BaZnAl$_3$ (I$\bar{4}$m2) by r²SCAN → electrical resistivity at 300 K 24.3 μΩ cm
Hf$_4$SiP (I422) by r²SCAN → electrical resistivity at 300 K 18.5 μΩ cm